Calculated properties

DD-r²SCANH predicts that 4H-silicon carbide has a computed largest spacing between adjacent energy levels near the Fermi level of 3.510 eV and a computed electronic gap between occupied and empty levels of 3.510 eV. Measurements on SiC (P63mc) find a band gap of 3.23 eV (4H, approximate).
r²SCAN0 predicts that cinnabar (HgS) (P3221) has a computed largest spacing between adjacent energy levels near the Fermi level of 3.203 eV and a computed electronic gap between occupied and empty levels of 3.203 eV. Experimentally, it has a band gap of 2.1 eV (red HgS).
DFT (PBEsol) gives Al3GaP4 (Amm2, no. 38) a computed largest spacing between adjacent energy levels near the Fermi level of 1.452 eV and a computed electronic gap between occupied and empty levels of 1.452 eV.
optPBE-vdW gives zirconium trisulfide (P21/m, no. 11) a computed largest spacing between adjacent energy levels near the Fermi level of 1.192 eV and a computed electronic gap between occupied and empty levels of 1.192 eV. Measurements on ZrS3 (P21/m) find an optical gap of 2.17 eV (monoclinic, single crystal, optical transmission).
HSE06 hybrid DFT gives a hafnium substitutional on scandium (Hf_Sc) in AlIn2N4Sc (Amm2, no. 38) (sublattice concentration 1/4) a computed largest spacing between adjacent energy levels near the Fermi level of 2.093 eV and a computed electronic gap between occupied and empty levels of 0.000 eV.
PBEsol+D3(BJ) predicts that a neutral Ga vacancy (site 3 of 7) in Ga7NP2As4 (P1) (28-atom cell) (remark: doubtful: the cells may differ in a second way, such as a distortion that only some of them made, so their differences needn't come from the stated change) has a computed largest spacing between adjacent energy levels near the Fermi level of 0.241 eV.
DFT-LDA predicts that Ga substituting for Mn in CdMnBr4 (R-3m) (1 in 4) (remark: doubtful: the moment doesn't fit the electron count, so bands are partly filled on this k-mesh) has a computed largest spacing between adjacent energy levels near the Fermi level of 0.683 eV and a computed electronic gap between occupied and empty levels of 0.000 eV.
DD-r²SCANH gives an arsenic substitutional on oxygen (As_O) (next to 2 Ti) in barium titanate (Amm2, no. 38) (sublattice concentration 1/24) a computed largest spacing between adjacent energy levels near the Fermi level of 1.702 eV, a computed electronic gap between occupied and empty levels of 1.702 eV, a total spin magnetic moment of the cell of 1 μ_B and a largest atomic spin magnetic moment of 0.425 μ_B. Experiment gives undoped BaTiO3 (tetragonal perovskite) a band gap of 3.2 eV (approximate value).